Calculated properties

Within PBEsol+DMFT, MnCo4Te6 (space group R-3, No. 148) (remark: not the ground state) is found to have a maximum long-time d-shell magnetic moment in the paramagnetic phase of 3.009 μ_B and a maximum instantaneous local moment of a d shell of 3.256 μ_B.
A substitutional gold impurity at the magnesium site (Au(Mg)) in MgYAl4 (space group P-3m1, No. 164) (1/6 substitution) was studied in r2SCAN meta-GGA, where its a-axis length equals 5.534 angstrom, its c equals 8.714 angstrom, its average bond length at the dopant site (16 nearest neighbors) equals 3.367 angstrom and its volume change per atom equals 0.432 %.
Within HSE06 hybrid DFT, the (100) surface of Ta2CoSi2 (space group C2/m) (12.6 Å film) is found to have a work function Φ of 4.28 eV.
Within DFT (PBEsol), a substitutional copper impurity at the iron site (Cu(Fe)) (next to 1 B, 4 Fe, 1 Nb and 4 Ta) in TaNbFe2B2 (space group Amm2, No. 38) (1/10 substitution) is found to have an average DOS within approximately ±0.4 eV of the Fermi level of 0.432 states/eV per atom, a spin polarisation near the Fermi level of -14.25 %, a total spin moment per cell of 16.82 μ_B and a largest on-site spin moment of 2.150 μ_B.
TiSn2PtSe8 (space group P1, No. 1) was studied in HSEsol, where its average DOS within approximately ±0.4 eV of the Fermi level equals 0.191 states/eV per atom.
A neutral Ag vacancy (site 3 of 4) in Ag9Al2Sn (space group P4/mmm) (24-atom cell) was studied in PBEsol+D3(BJ), where its average DOS within approximately ±0.4 eV of the Fermi level equals 0.326 states/eV per atom.
BiAs3Se3O4 (space group Amm2, No. 38) was studied in SevenNet-l3i5 (machine-learned potential), where its heat of formation equals -0.55 eV/atom.
Bi substituting for Sb (site 2 of 2) in CsNaMg2Sb2 (space group P4mm) (1 in 8) was studied in DFT (PBEsol), where its substitution energy equals 0.31 eV.
A substitutional chromium impurity at the aluminum site (Cr(Al)) in double perovskite strontium aluminum niobate (1/4 substitution) was studied in DFT (PBEsol), where its substitution energy equals 2.67 eV.
Within DFT (PBEsol), a (001)-oriented MnP-type RhSb surface (t_film = 6.3 Å) is found to have a surface energy σ of 1.12 J/m^2.
a (100)-oriented NbNiSi2 surface (space group P4/nmm, No. 129) (t_film = 7.1 Å) was studied in TM, where its work function Φ equals 4.64 eV.
Within PBEsol+DMFT, a substitutional silicon impurity at the gallium site (Si(Ga)) in PdGaO2 (space group P6_3/mmc, No. 194) (12.5% Si substitution) is found to have a maximum long-time d-shell magnetic moment in the paramagnetic phase of 0.176 μ_B and a maximum instantaneous local moment of a d shell of 0.872 μ_B.
Nb2Mo2Co3 (space group P3m1, No. 156) was studied in HISS (remark: doubtful), where its average DOS within approximately ±0.4 eV of the Fermi level equals 0.520 states/eV per atom and its enthalpy of mixing ΔH_mix from the P6/mmm end members Mo4Co3 and Nb4Co3 equals -21.84 meV atom⁻¹.
A neutral magnesium vacancy (V(Mg)) (next to 1 In and 11 Mg) in Mg8In (space group I4/mmm, No. 139) (Mg-rich environment, 27 atoms per supercell) was studied in OFR2 (remark: doubtful: it includes the strain energy of another functional's geometry), where its E_form equals 0.92 eV.
Within MEAM (force field), a (100)-oriented FeCo3 surface (space group I4/mmm, No. 139) (t_film = 3.5 Å) is found to have a surface energy σ of 2.07 J/m^2.
Within DFT-LDA, a sheet of HfVSnS6 (space group Cm, No. 8) (2L) is found to have a magnetic moment per atom of 0.11 Bohr magnetons per atom.
inverse Heusler Fe2NiGa was studied in PBEsol+DMFT, where its calculated band gap equals 0.00 eV.
RbSrCl3 (space group Pnma, No. 62) was studied in HSE06 hybrid DFT, where its calculated band gap equals 6.63 eV.
The (001) surface of Nb2Ru (space group I4/mmm) (14.4 Å film) was studied in MACE-MPA-0 (machine-learned potential), where its surface energy σ equals 2.38 J/m^2.
TaNb3Mn2In2 (space group I4/mmm, No. 139) was studied in DFT (PBEsol), where its heat of formation equals -0.03 eV/atom.
Bi substituting for Si in β-cristobalite SiO2 (space group I-42d) (25% Bi) was studied in DFT-LDA, where its total spin moment per cell equals 1 μ_B and its largest on-site spin moment equals 0.247 μ_B.
The (100) surface of In2AlPAs2 (space group I-4m2) (6.2 Å film) was studied in PET-OMAD-S (machine-learned potential), where its surface energy σ equals 0.70 J/m^2.
Experiment gives Ag3Sn (P63/mmc) a = 2.98 Å (hcp). Ag3Sn (space group P6_3/mmc, No. 194) was studied in r2SCAN meta-GGA, where its a-axis length equals 6.035 angstrom and its c equals 4.782 angstrom.
Within r2SCAN meta-GGA, Pb substituting for Ga (site 3 of 5) in Rh3Ga5 (space group P-1) (1 in 20) is found to have an a-axis length of 5.029 angstrom, a b of 6.682 angstrom, a c of 7.934 angstrom, an average bond length at the dopant site (8 nearest neighbors) of 2.778 angstrom and a volume change per atom of 2.241 %.
Within MACE-MPA-0 (machine-learned potential), Co2MoSi3 (space group R3m, No. 160) is found to have a Voigt–Reuss–Hill shear modulus of 67.46 GPa, a VRH Young's modulus of 180.5 GPa, a stiffness matrix element C11 of 276.1 GPa, a stiffness matrix element C12 of 126.5 GPa, a stiffness matrix element C13 of 140.9 GPa and a stiffness matrix element C33 of 303.9 GPa.
A substitutional niobium impurity at the titanium site (Nb(Ti)) in K2TiBr4I2 (space group C2/m, No. 12) (1/4 substitution) was studied in r2SCAN meta-GGA, where its a-axis length equals 13.34 angstrom, its b equals 7.483 angstrom, its c equals 7.624 angstrom, its average bond length at the dopant site (6 nearest neighbors) equals 2.661 angstrom and its volume change per atom equals 0.710 %.
SrCa2As2P (space group Amm2, No. 38) was studied in r2SCAN meta-GGA, where its enthalpy of mixing ΔH_mix from the P-62m end members Ca3As2P and Sr3As2P equals 11.07 meV atom⁻¹.
Within HSE06 hybrid DFT, a (110)-oriented Nb3IrPt2 surface (space group P4/mmm, No. 123) (t_film = 4.0 Å) is found to have a work function Φ of 4.27 eV.
A sheet of InSiTe3 (space group P-31m, No. 162) (3L) was studied in rev-vdW-DF2, where its cleaving energy equals 0.30 J/m^2.
A substitutional lanthanum impurity at the strontium site (La(Sr)) in Sr2Pd6BSi (space group R-3m, No. 166) (1/8 substitution) was studied in SOGGA, where its average DOS within approximately ±0.4 eV of the Fermi level equals 0.391 states/eV per atom.
Within r²SCAN+rVV10, a neutral tin vacancy (V(Sn)) in Sr3PtIn3Sn2 (space group P31m, No. 157) (relative to the pure elements, supercell of 27 atoms) (remark: doubtful: it includes the strain energy of another functional's geometry) is found to have an E_form of 1.22 eV.
Within DFT (PBEsol), a substitutional sodium impurity at the nickel site (Na(Ni)) in Ba3NiO4 (space group R-3c, No. 167) (1/4 substitution) is found to have a total spin moment per cell of 7 μ_B and a largest on-site spin moment of 1.365 μ_B.